DFT results

When NiSi(111) (MnP type) covered by Pb(111) is calculated with r2SCAN+rVV10, the reversible work per unit area to separate the interface into two free surfaces is 1.45 J m⁻², the W_adh (upper limit 2 × metal surface energy) is 0.93 J m⁻², the equilibrium wetting angle θeq is 0 deg and the interface spacing is 1.84 Å.